DFT results

crystal & space group & theory & remark & ΔE$_f$ [eV/atom] \\
\hline
La$_5$BiSe$_4$ & No. 87 & r²SCAN & - & -2.05 \\
Pt$_{16}$BiSb & No. 12 & GGA-PBEsol & - & -0.04 \\
HfSn$_2$S$_4$Se$_2$ & No. 164 & rev-vdW-DF2 & - & -0.84 \\
AgAuB2O4 & No. 5 & MACE-MPA-0+D3(BJ) (machine-learned potential) & - & -1.47 \\
Ti$_2$Sb$_2$TeSe & No. 44 & PET-OMat-S (machine-learned potential) & - & -0.54 \\
TiNb2Ir4Al & R-3m & r²SCAN & - & -0.64 \\
Ta2Pd4Au3 & C2/m & GGA-PBEsol & - & -0.37 \\
Zn$_2$STe & No. 122 & HSE06 & - & -0.76 \\
FeMn5 & P4/mmm & RPA@PBEsol & doubtful: it includes the strain energy of another functional's geometry & 0.15 \\
LaCd$_2$SiN & No. 63 & GGA-PBEsol & - & -0.29 \\
C$_6$H$_6$N$_2$O$_4$S & No. 9 & SevenNet-0+D3(BJ) (machine-learned potential) & - & -0.33 \\
TiVSn$_2$S$_8$ & No. 164 & r²SCAN & doubtful: it includes the strain energy of another functional's geometry & -0.84 \\